{"compound": "ScIrB₂", "space_group": "Pnma", "method": "r²SCAN", "V/N [Å^3/atom]": 11}
{"compound": "PrSeI", "space_group": "Pnma", "method": "PBE", "remark": "4f moments left out", "net magnetization [Bohr magnetons per atom]": 0.0}
{"compound": "Rb2LiInI6", "space_group": "R-3", "method": "r2SCAN+rVV10", "V/N [Å^3/atom]": 39}
{"compound": "NaPt₄Be₂As₂", "space_group": "P4/mmm", "method": "r2SCAN+rVV10", "V/N [Å^3/atom]": 16}
{"compound": "Gd2Co3As", "space_group": "R-3m", "method": "r²SCAN", "V/N [Å^3/atom]": 17}
{"compound": "manganese(II) selenide (MnSe)", "space_group": "P4/nmm", "method": "HSE06", "maximum on-site magnetic moment [μ_B]": 4.33, "saturation magnetization [T]": 0.00, "magnetic energy difference ΔE = E_other − E_FM (lowest-energy other order) [meV per magnetic atom]": -245}
{"compound": "Mn₂FeO₄", "space_group": "I4₁/amd", "measured": "Mn2FeO4 (spinel): saturation moment per atom = 0.221 μB", "method": "r²SCAN", "maximum on-site magnetic moment [μ_B]": 3.56, "saturation magnetization [T]": 0.62, "magnitude of the spin polarization at the Fermi level [%]": 100, "magnetic energy difference ΔE = E_other − E_FM (lowest-energy other order) [meV per magnetic atom]": -246}
{"compound": "Li3NiCoO5", "space_group": "P-1", "method": "r2SCAN+U", "formation energy per atom [eV per atom]": -1.6}
{"compound": "sodium aluminium sulfate (NaAl(SO₄)₂)", "space_group": "C2/m", "method": "HSE06", "computed energy band gap [eV]": 7.7}
{"compound": "Rb₃AgI₄", "space_group": "P4̄2₁c", "method": "HSE06", "computed energy band gap [eV]": 4.2}
{"compound": "Ac3Pt4Si", "space_group": "P-6", "method": "r²SCAN", "mass density [g/cm³]": 11.76, "energy relative to the most stable decomposition products [meV/atom]": 116, "cohesive energy (E_coh) [eV per atom]": 5.86, "density of states at the Fermi energy [per eV per atom]": 0.71}
{"compound": "Ti₂O₃(SO₄)", "space_group": "C2/m", "method": "HSE06", "computed energy band gap [eV]": 4.8}
{"compound": "BiPtSe", "space_group": "P2₁3", "method": "r²SCAN", "mass density [g/cm³]": 11.66, "energy relative to the most stable decomposition products [meV/atom]": -22, "cohesive energy (E_coh) [eV per atom]": 3.89, "density of states at the Fermi energy [per eV per atom]": 0.47}
{"compound": "ScSbSe₃", "space_group": "R3m", "method": "HSE06", "computed energy band gap [eV]": 1.3}
{"compound": "GdMg₂Cu₃", "space_group": "P4/nmm", "method": "r²SCAN", "formation energy per atom [eV per atom]": -0.1}
{"compound": "ordered Cs₀.₅Na₀.₅Te", "space_group": "P6₃/mmc", "method": "r2SCAN+rVV10", "V/N [Å^3/atom]": 44}
{"compound": "CoSeS", "space_group": "P213", "method": "PBE", "mass density [g/cm³]": 6.18, "energy relative to the most stable decomposition products [meV/atom]": 41, "cohesive energy (E_coh) [eV per atom]": 3.87, "density of states at the Fermi energy [per eV per atom]": 0.35}
{"compound": "Mn₇O₆Br₂", "space_group": "P4̄m2", "method": "r2SCAN+U, by a search for non-collinear orders", "net moment μ_net with unconstrained spin directions [μB per formula unit]": 2.30}
{"compound": "CaFe₁₁O₁₆", "space_group": "C222", "method": "r2SCAN+U", "maximum on-site magnetic moment [μ_B]": 3.99, "saturation magnetization [T]": 1.03, "magnetic energy difference ΔE = E_other − E_FM (lowest-energy other order) [meV per magnetic atom]": -78}
{"compound": "TlInSi₂Se₆", "space_group": "P1", "method": "r2SCAN+rVV10", "formation energy per atom [eV per atom]": -0.6}
{"compound": "Cu₃Co₂W₂O₁₁", "space_group": "P1̄", "method": "r2SCAN+U", "V/N [Å^3/atom]": 13}
{"compound": "vanadia (V₂O₅)", "space_group": "Fdd2", "measured": "V2O5 (Pmmn): density = 3.357 g/cm³", "method": "r2SCAN+U", "mass density [g/cm³]": 2.38}
{"compound": "CdAlSbTe", "space_group": "R3m", "method": "r2SCAN+rVV10", "shear modulus of elasticity [GPa]": 22, "modulus of elasticity [GPa]": 58}
{"compound": "BiMnO3", "space_group": "Pna21", "measured": "BiMnO3 (monoclinic perovskite, C2): ordered moment = 3.2 μB (for Mn, 20 K, neutron powder diffraction); BiMnO3 (monoclinic perovskite, C2/c): saturation moment per atom = 0.72 μB", "method": "r²SCAN", "maximum on-site magnetic moment [μ_B]": 3.41, "saturation magnetization [T]": 0.77, "magnitude of the spin polarization at the Fermi level [%]": 100, "magnetic energy difference ΔE = E_other − E_FM (lowest-energy other order) [meV per magnetic atom]": 68.9}
{"compound": "thallium hexafluoroaluminate (Tl₃AlF₆)", "space_group": "C2/m", "method": "HSE06", "computed energy band gap [eV]": 4.8}
{"compound": "Li2MnPO3N", "space_group": "Pmn21", "method": "r2SCAN+rVV10", "net magnetization [Bohr magnetons per atom]": 0.0}
{"compound": "PbMnCl₆", "space_group": "R3̄m", "method": "r2SCAN+rVV10", "Pb s-orbital contribution to the top of the valence band [%]": 3}
{"compound": "UOsSn", "space_group": "F4̄3m", "method": "PBE", "formation energy per atom [eV per atom]": 0.1}
{"compound": "GdWRu₄Si₃", "space_group": "P4/nmm", "method": "r²SCAN", "shear modulus of elasticity [GPa]": 96, "modulus of elasticity [GPa]": 249}
{"compound": "Cs₂Ta₃I₆Cl₃", "space_group": "R3̄", "method": "HSE06", "computed energy band gap [eV]": 1.9}
{"compound": "RbUN₂", "space_group": "Imma", "method": "r²SCAN", "computed energy band gap [eV]": 0.7}
{"compound": "Mg2GeO4", "space_group": "Fd-3m", "measured": "shear modulus = 110 GPa (spinel, single crystal, 298 K)", "method": "r²SCAN", "shear modulus of elasticity [GPa]": 109, "modulus of elasticity [GPa]": 272}